Calculated properties

Ca3AgIn3 [C2/m] / r²SCAN / occupation n_4d per Ag atom 9.8 / normalized first moment of the occupied Ag 4d projected density of states about EF -5.16 eV / occupation n_5s per In atom 1.5 / normalized first moment of the occupied In 5s projected density of states about EF -5.35 eV / occupation n_5p per In atom 2.8 / normalized first moment of the occupied In 5p projected density of states about EF -1.72 eV